When the initial uptake of HfCl4 after the inhibitor butanethiol (100 Pa; a full layer wherever it stays) on bare NiSi(010), in the setting Pnma, whose b is the shortest axis versus amorphous SiO2 with 4.1 OH per nm² (precursor at 10 Pa) is calculated with transition-state theory on r²SCAN+rVV10 (no better than guessing on published processes) (remark: this method missed its lab check on sticking probabilities; first steps on ideal surfaces, not a film's selectivity; one patch of a glass that a learned potential made; the slab has a lower form; this approach missed its lab check on selectivity; uptake on NiSi(010) may be too low), the log10(rate on NiSi(010) / rate on SiO2) at 150 °C is -7.7.